Simulation summary

compound, symmetry, case, method, remark, energy of substitution [eV]
Hf4BN2, Cmcm, "point defect P_N, 1 in 12", BEEF-vdW, doubtful: it includes the strain energy of another functional's geometry, 2.40